First-principles data

We ran BLYP on RbCdCl2Br (P4/mmm) (using the CsCdCl2Br cell parameters) and found that its bulk elastic modulus is 20 GPa. When La4AsTe3 (Cmmm) is calculated with DFT-r2SCAN, the electronic density of states near the Fermi level (within about 0.2 eV) is 0.504 states/eV per atom. We ran N12 on KTlI2 (R-3m) and found that its hole effective mass (harmonic mean over directions) is 1.197 mₑ. We ran PET-OMat-S+D3(BJ) (machine-learned potential) on LaYH2I4 (C2/m) (remark: without LO-TO splitting) and found that its highest phonon wavenumber at q = 0 (without LO–TO splitting) is 968 cm-1.